Calculations on TiVSbO6 in P42nm with r2SCAN+U yield a total magnetic moment per atom of 0.00 μB/atom. Calculations on lead metaniobate in C2/c with r2SCAN+rVV10 yield a formation energy per atom of -2.65 eV/atom.